DFT results

According to DFT-LDA, Ti₂Nb₂C₃ in C2/m has a density of states within about 0.4 eV of the Fermi level of 0.404 states/eV per atom.

According to GGA-PBEsol, SrCuGe2 in Cmcm has a density of states within about 0.4 eV of the Fermi level of 0.355 states/eV per atom.

At the DFT-LDA level, TaMoRu2Si2 in Pmm2 (2 + 2 superlattice) shows a density of states within about 0.4 eV of the Fermi level of 0.504 states/eV per atom.

According to WC, Cr₃Au in Pm-3n has a density of states within about 0.4 eV of the Fermi level of 1.177 states/eV per atom.